Task: estimate the binary-encounter-Bethe (BEB) theory on G0W0 levels//ωB97X-D3(BJ) result for gaseous BF3(SMe2) (name: (dimethyl sulfide)trifluoroboron) (remark: not checked against measurements).
Answer: total electron-impact ionization cross section at 100 eV 14.0 Å², total electron-impact ionization cross section at 200 eV 11.9 Å², total electron-impact ionization cross section at 500 eV 7.35 Å² and total electron-impact ionization cross section at 1000 eV 4.56 Å²

Q: What does binary-encounter-Bethe (BEB) theory on G0W0 levels//ωB97X-D3(BJ) give for gaseous TiCl4(NH3) (name: amminetetrachlorotitanium) (remark: not checked against measurements)?
A: The total electron-impact ionization cross section at 100 eV is 19.8 Å², the total electron-impact ionization cross section at 200 eV is 15.5 Å², the total electron-impact ionization cross section at 500 eV is 8.95 Å² and the total electron-impact ionization cross section at 1000 eV is 5.39 Å².

Q: What does binary-encounter-Bethe (BEB) theory on G0W0 levels//ωB97X-D3(BJ) give for gaseous SiF(OMe)3 (name: fluorotrimethoxysilane) (remark: not checked against measurements)?
A: The total electron-impact ionization cross section at 100 eV is 17.2 Å², the total electron-impact ionization cross section at 200 eV is 14.5 Å², the total electron-impact ionization cross section at 500 eV is 8.86 Å² and the total electron-impact ionization cross section at 1000 eV is 5.47 Å².

Task: estimate the binary-encounter-Bethe (BEB) theory on G0W0 levels//ωB97X-D3(BJ) result for gaseous MoCl5(SH) (name: pentachloro(sulfanyl)molybdenum) (remark: not checked against measurements).
Answer: total electron-impact ionization cross section at 100 eV 25.4 Å², total electron-impact ionization cross section at 200 eV 19.5 Å², total electron-impact ionization cross section at 500 eV 11.1 Å² and total electron-impact ionization cross section at 1000 eV 6.66 Å²

Task: estimate the binary-encounter-Bethe (BEB) theory on G0W0 levels//ωB97X-D3(BJ) result for gaseous CH3Cl (name: chloromethane) (remark: not checked against measurements).
Answer: total electron-impact ionization cross section at 100 eV 6.40 Å², total electron-impact ionization cross section at 200 eV 4.96 Å², total electron-impact ionization cross section at 500 eV 2.85 Å² and total electron-impact ionization cross section at 1000 eV 1.71 Å²

Task: estimate the binary-encounter-Bethe (BEB) theory on G0W0 levels//ωB97X-D3(BJ) result for gaseous SnHMe3 (name: hydridotrimethyltin) (remark: not checked against measurements).
Answer: total electron-impact ionization cross section at 100 eV 13.7 Å², total electron-impact ionization cross section at 200 eV 10.4 Å², total electron-impact ionization cross section at 500 eV 5.91 Å² and total electron-impact ionization cross section at 1000 eV 3.53 Å²

Q: What does binary-encounter-Bethe (BEB) theory on G0W0 levels//ωB97X-D3(BJ) give for gaseous IrFCl3 (name: trichlorofluoroiridium) (remark: not checked against measurements)?
A: The total electron-impact ionization cross section at 100 eV is 16.0 Å², the total electron-impact ionization cross section at 200 eV is 12.9 Å², the total electron-impact ionization cross section at 500 eV is 7.72 Å² and the total electron-impact ionization cross section at 1000 eV is 4.71 Å².

Q: What does binary-encounter-Bethe (BEB) theory on G0W0 levels//ωB97X-D3(BJ) give for gaseous ZnHCl (name: chlorohydridozinc) (remark: not checked against measurements)?
A: The total electron-impact ionization cross section at 100 eV is 6.70 Å², the total electron-impact ionization cross section at 200 eV is 5.59 Å², the total electron-impact ionization cross section at 500 eV is 3.59 Å² and the total electron-impact ionization cross section at 1000 eV is 2.30 Å².

Task: estimate the binary-encounter-Bethe (BEB) theory on G0W0 levels//ωB97X-D3(BJ) result for gaseous GaBr3(NHMe2) (name: tribromo(dimethylamine)gallium) (remark: not checked against measurements).
Answer: total electron-impact ionization cross section at 100 eV 22.8 Å², total electron-impact ionization cross section at 200 eV 17.7 Å², total electron-impact ionization cross section at 500 eV 10.4 Å² and total electron-impact ionization cross section at 1000 eV 6.33 Å²

Task: estimate the binary-encounter-Bethe (BEB) theory on G0W0 levels//ωB97X-D3(BJ) result for gaseous BH2(iPr) (name: isopropylborane) (remark: not checked against measurements).
Answer: total electron-impact ionization cross section at 100 eV 11.3 Å², total electron-impact ionization cross section at 200 eV 8.77 Å², total electron-impact ionization cross section at 500 eV 5.06 Å² and total electron-impact ionization cross section at 1000 eV 3.05 Å²

Q: What does binary-encounter-Bethe (BEB) theory on G0W0 levels//ωB97X-D3(BJ) give for gaseous TaCl5 (name: tantalum pentachloride) (remark: not checked against measurements)?
A: The total electron-impact ionization cross section at 100 eV is 20.1 Å², the total electron-impact ionization cross section at 200 eV is 15.5 Å², the total electron-impact ionization cross section at 500 eV is 8.92 Å² and the total electron-impact ionization cross section at 1000 eV is 5.35 Å².

Task: estimate the binary-encounter-Bethe (BEB) theory on G0W0 levels//ωB97X-D3(BJ) result for gaseous SiH3(OtBu) (name: (tert-butoxy)silane) (remark: not checked against measurements).
Answer: total electron-impact ionization cross section at 100 eV 16.8 Å², total electron-impact ionization cross section at 200 eV 13.3 Å², total electron-impact ionization cross section at 500 eV 7.76 Å² and total electron-impact ionization cross section at 1000 eV 4.69 Å²

Task: estimate the binary-encounter-Bethe (BEB) theory on G0W0 levels//ωB97X-D3(BJ) result for gaseous ZrH3(SH) (name: trihydrido(sulfanyl)zirconium) (remark: not checked against measurements).
Answer: total electron-impact ionization cross section at 100 eV 9.97 Å², total electron-impact ionization cross section at 200 eV 7.49 Å², total electron-impact ionization cross section at 500 eV 4.23 Å² and total electron-impact ionization cross section at 1000 eV 2.52 Å²

Task: estimate the binary-encounter-Bethe (BEB) theory on G0W0 levels//ωB97X-D3(BJ) result for gaseous SiOI2 (name: diiodooxosilicon) (remark: not checked against measurements).
Answer: total electron-impact ionization cross section at 100 eV 13.5 Å², total electron-impact ionization cross section at 200 eV 10.2 Å², total electron-impact ionization cross section at 500 eV 5.75 Å² and total electron-impact ionization cross section at 1000 eV 3.43 Å²

Task: estimate the binary-encounter-Bethe (BEB) theory on G0W0 levels//ωB97X-D3(BJ) result for gaseous GaMe2(O2CH) (name: (formato)dimethylgallium) (remark: not checked against measurements).
Answer: total electron-impact ionization cross section at 100 eV 14.2 Å², total electron-impact ionization cross section at 200 eV 11.9 Å², total electron-impact ionization cross section at 500 eV 7.39 Å² and total electron-impact ionization cross section at 1000 eV 4.63 Å²

Task: estimate the binary-encounter-Bethe (BEB) theory on G0W0 levels//ωB97X-D3(BJ) result for gaseous GeMe2(OH)2 (name: dihydroxydimethylgermane) (remark: not checked against measurements).
Answer: total electron-impact ionization cross section at 100 eV 13.2 Å², total electron-impact ionization cross section at 200 eV 10.7 Å², total electron-impact ionization cross section at 500 eV 6.36 Å² and total electron-impact ionization cross section at 1000 eV 3.87 Å²

Task: estimate the binary-encounter-Bethe (BEB) theory on G0W0 levels//ωB97X-D3(BJ) result for gaseous ZnCl2(CO) (name: carbonyldichlorozinc) (remark: not checked against measurements).
Answer: total electron-impact ionization cross section at 100 eV 12.0 Å², total electron-impact ionization cross section at 200 eV 10.0 Å², total electron-impact ionization cross section at 500 eV 6.27 Å² and total electron-impact ionization cross section at 1000 eV 3.95 Å²

Task: estimate the binary-encounter-Bethe (BEB) theory on G0W0 levels//ωB97X-D3(BJ) result for gaseous MgF(OH) (name: fluoro(hydroxo)magnesium) (remark: not checked against measurements).
Answer: total electron-impact ionization cross section at 100 eV 5.75 Å², total electron-impact ionization cross section at 200 eV 4.88 Å², total electron-impact ionization cross section at 500 eV 3.04 Å² and total electron-impact ionization cross section at 1000 eV 1.89 Å²

Task: estimate the binary-encounter-Bethe (BEB) theory on G0W0 levels//ωB97X-D3(BJ) result for gaseous AlMe2(OAc) (name: (acetato)dimethylaluminium) (remark: not checked against measurements).
Answer: total electron-impact ionization cross section at 100 eV 16.5 Å², total electron-impact ionization cross section at 200 eV 13.3 Å², total electron-impact ionization cross section at 500 eV 7.85 Å² and total electron-impact ionization cross section at 1000 eV 4.78 Å²

Q: What does binary-encounter-Bethe (BEB) theory on Hartree-Fock orbitals with an ωB97M-V threshold give for gaseous Ti(CF3)4 (name: tetrakis(trifluoromethyl)titanium) (remark: not checked against measurements; its ionization threshold is unsure)?
A: The total electron-impact ionization cross section at 100 eV is 18.3 Å², the total electron-impact ionization cross section at 200 eV is 17.5 Å², the total electron-impact ionization cross section at 500 eV is 11.9 Å² and the total electron-impact ionization cross section at 1000 eV is 7.71 Å².

Q: What does binary-encounter-Bethe (BEB) theory on G0W0 levels//ωB97X-D3(BJ) give for gaseous IrF3Cl (name: chlorotrifluoroiridium) (remark: not checked against measurements)?
A: The total electron-impact ionization cross section at 100 eV is 11.5 Å², the total electron-impact ionization cross section at 200 eV is 10.1 Å², the total electron-impact ionization cross section at 500 eV is 6.41 Å² and the total electron-impact ionization cross section at 1000 eV is 4.02 Å².

Q: What does binary-encounter-Bethe (BEB) theory on G0W0 levels//ωB97X-D3(BJ) give for gaseous c-C4H8 (name: cyclobutane) (remark: not checked against measurements)?
A: The total electron-impact ionization cross section at 100 eV is 10.9 Å², the total electron-impact ionization cross section at 200 eV is 8.60 Å², the total electron-impact ionization cross section at 500 eV is 5.00 Å² and the total electron-impact ionization cross section at 1000 eV is 3.02 Å².

Task: estimate the binary-encounter-Bethe (BEB) theory on G0W0 levels//ωB97X-D3(BJ) result for gaseous AlCl2(OEt) (name: dichloro(ethoxo)aluminium) (remark: not checked against measurements).
Answer: total electron-impact ionization cross section at 100 eV 15.9 Å², total electron-impact ionization cross section at 200 eV 12.5 Å², total electron-impact ionization cross section at 500 eV 7.30 Å² and total electron-impact ionization cross section at 1000 eV 4.40 Å²

Q: What does binary-encounter-Bethe (BEB) theory on G0W0 levels//ωB97X-D3(BJ) give for gaseous MnOF2 (name: difluorooxomanganese) (remark: not checked against measurements)?
A: The total electron-impact ionization cross section at 100 eV is 7.04 Å², the total electron-impact ionization cross section at 200 eV is 6.57 Å², the total electron-impact ionization cross section at 500 eV is 4.44 Å² and the total electron-impact ionization cross section at 1000 eV is 2.86 Å².